Calculated properties

[PBE0] NaLuHgF6 [P3]: theoretical direct gap Eg^dir = 6.26 eV, theoretical SOC-corrected band gap = 5.87 eV, ρ = 7.70 g/cc, energy relative to competing phases = 6 meV per atom
[r²SCANh] Mg4Se3 [P-43m]: V/N = 26.6 Å^3/atom